GGA-PBEsol gives Au1 Bi1 Cs2 (Cmcm) (+1.5% (100) biaxial strain) a direction-averaged hole mass mh (harmonic mean) of 1.089 m₀, a strain energy Es of 1.674 meV/atom and an avg. in-plane stress (+ = tension) of 0.435 GPa.

PET-OMat-S (machine-learned potential) gives ZrTiCo2 (Fm-3m) (-2.4% biaxial strain in the (111) plane) a mean atomic volume of 14.6 A^3/atom.

GGA-PBEsol gives Sr3Ca3HfO8 (C2/m) (-2% uniaxial strain along [001]) a mean atomic volume of 15.5 A^3/atom.

HSE predicts that Ba2CeSnO6 (Fm-3m) (remark: doubtful) has a direction-averaged hole mass mh (harmonic mean) of 1.567 m₀.

HSE predicts that Ge1 Pt3 Sc1 (P4mm) has a K0 of 137 GPa.

WC gives Ba1 S1 Sr1 Te1 (R3m) an electron effective mass of 0.38 m₀.

GGA-PBEsol predicts that Cd1 Hg4 Se4 Te1 (Imm2) has a formation enthalpy of -0.24 eV per atom.

In experiments on unstrained Ga1 Ru1 U1 (Fe2P type, P-62m), a = 7.076 Å. GGA-PBEsol predicts that Ga1 Ru1 U1 (P-62m) (+1.5% [0001] uniaxial strain) has a lattice parameter along the a axis of 6.638 angstrom, a c-axis length of 4.124 angstrom, a theoretical density of 12.94 g/cm³, a nearest-neighbor distance averaged over all atoms of 2.669 angstrom, a distance from gallium to the closest atom in its first coordination shell of 2.587 angstrom and a longest Ga bond length in the first coordination shell of 3.202 angstrom.

PET-MAD-S 1.6 (machine-learned potential) predicts that Hg2 S1 Se5 Zn4 (Cm) (remark: without LO-TO splitting) has a top zone-centre optical mode of 294 cm^-1.

r²SCAN gives Sn2Zn2SeTe3 (P3m1) an electron effective mass of 0.37 m₀.

r²SCAN gives C1 N4 O1 Zr6 (C2) (+1.5% (001) biaxial strain) a lattice parameter along the a axis of 5.727 angstrom, a unit-cell parameter b of 9.939 angstrom, a c-axis length of 5.604 angstrom, a theoretical density of 6.987 g/cm³, a nearest-neighbor distance averaged over all atoms of 2.264 angstrom and a distance from carbon to the closest atom in its first coordination shell of 2.243 angstrom.

r²SCAN gives Li8 Pt1 (I4/mmm) (-2.4% (001) biaxial strain) (remark: doubtful) a mean atomic volume of 16.7 A^3/atom.

PET-OMat-S (machine-learned potential) gives Cd2 Cu4 S5 Se1 (P3m1) a mean atomic volume of 20.6 A^3/atom.

r²SCAN gives K2ZnSnSe4 (I-42m) a c33 of 79.72 GPa, a c44 of 12.96 GPa, a Poisson's ratio νH in the Hill approximation of 0.240, a longitudinal sound speed in the polycrystalline material of 3.248 km s⁻¹, a polycrystalline shear wave velocity of 1.900 km s⁻¹ and a Debye temperature (elastic) of 208.0 K.

r²SCAN gives Cu1 Sc2 Ti1 (P4/mmm) (-1.5% axial strain along [001] at fixed cross-section) a calculated energy band gap of 0.00 eV.

RS-DDH predicts that Ag2 Cl6 Na1 Sc1 (R3) (under 6 GPa pressure) has a calculated lowest direct band-gap energy E_dir of 4.949 eV.

HISS gives Cd3 Hg1 Se1 Te3 (Cm) a calculated energy band gap of 1.19 eV.

MACE-MPA-0 (machine-learned potential) gives CaF2 (Fm-3m) (+1% uniaxial strain along [111]) a strain energy Es of 0.276 meV/atom and a longitudinal stress in uniaxial tension (+) or compression (−) of 0.632 GPa.

GGA-PBEsol predicts that In1 N1 Sc2 Y1 (P4/mmm) has a mean atomic volume of 18.7 A^3/atom.

r²SCAN gives Pb3Zn3Se4Te2 (P3m1) a formation enthalpy of -0.53 eV per atom.

MACE-MPA-0 (machine-learned potential) predicts that Ag1 S1 Se1 Y1 (P2₁) has a lowest q = 0 optical phonon frequency ν_opt (minus sign if imaginary) of 44.68 cm^-1.

LDA predicts that YAuO2 (P63/mmc) (+1.5% uniaxial strain along [11-20]) has a calculated lowest direct band-gap energy E_dir of 2.590 eV.

LDA gives C₁₀H₁₀F₆IN₂P (C2/m) a calculated energy band gap of 3.46 eV.

In experiments on MgB2 (P6/mmm), a = 3.086, c = 3.524 Å (powder, 298 K, X-ray diffraction) and the density is 2.57 g/cm³. GGA-PBEsol gives AlB2-type MgB₂ a lattice parameter along the a axis of 3.062 angstrom, a c-axis length of 3.506 angstrom, a theoretical density of 2.679 g/cm³ and a nearest-neighbor distance averaged over all atoms of 2.009 angstrom.

r²SCAN+SOC gives Cs1 H1 I2 (I4/mcm) (-1% [100] uniaxial strain) an electron effective mass of 0.68 m₀.

r²SCAN+D3(BJ) predicts that Pt4 S4 Se6 Sn1 (P3m1) has a formation enthalpy of -0.46 eV per atom.

GGA-PBEsol predicts that BaSrZn6In (P-3m1) (P-3m1 order with 0% unlike pairs) has a density of states within about 0.4 eV of the Fermi energy of 0.471 states/eV per atom and an energy relative to the ordered P3m1 structure of -4.498 meV/atom.

GGA-PBEsol gives Mg3 S2 Te1 (P-3m1) (-1% [11-20] uniaxial strain) a mean atomic volume of 19.9 A^3/atom.

r²SCAN predicts that Al2 C4 Hf5 Nb1 (P3m1) has a mean atomic volume of 14.9 A^3/atom.

TASK predicts that KNbO3 (Amm2) (at 10 GPa) (remark: doubtful) has a direction-averaged hole mass mh (harmonic mean) of 1.481 m₀.

r²SCAN predicts that CGe2Si5 (Pmm2) has a formation enthalpy of 0.22 eV per atom.

HSE predicts that Ge3Si3C2 (Pmm2) has a calculated energy band gap of 0.46 eV.